According to DFT (PBEsol), rhombohedral Ba4PdO6 in #167 (remark: doubtful: it includes the strain energy of another functional's geometry) has a ΔEf of -2.16 eV per atom. At the r2SCAN meta-GGA level, orthorhombic PbSrTi2O6 in #38 shows a ΔEf of -3.00 eV per atom. At the r2SCAN meta-GGA level, trigonal In3GaSe3S in #156 (remark: doubtful: it includes the strain energy of another functional's geometry) shows a ΔEf of -0.66 eV per atom. At the revPBE level, orthorhombic ScInAlN3 in #44 (remark: doubtful: it includes the strain energy of another functional's geometry) shows a ΔEf of -0.64 eV per atom. At the PET-OMAD-S (machine-learned potential) level, HfTi2SnS8 in C2/m shows a ΔEf of -1.14 eV per atom. According to WC, Al3PAsSb in Imm2 has a ΔEf of -0.36 eV per atom. According to PET-MAD-S 1.6 (machine-learned potential), orthorhombic Sn2NF4Cl in #47 has a ΔEf of -1.33 eV per atom. According to DFT (PBE), Hf3Si3N8 in Pm (remark: doubtful: it includes the strain energy of another functional's geometry) has a ΔEf of -1.15 eV per atom. According to DFT (PBE), monoclinic Ti2GeSi3 in #5 (remark: doubtful: it includes the strain energy of another functional's geometry) has a ΔEf of -0.50 eV per atom. According to r2SCAN meta-GGA, cubic ZnCdGa4O8 in #216 has a ΔEf of -1.95 eV per atom. According to PET-OMat-S (machine-learned potential), cubic platinum monobismuthide (PtBi) in #221 has a ΔEf of -0.04 eV per atom. At the r2SCAN meta-GGA level, orthorhombic La3Ir4Fe4B6 in #42 (remark: doubtful: it includes the strain energy of another functional's geometry) shows a ΔEf of -0.47 eV per atom.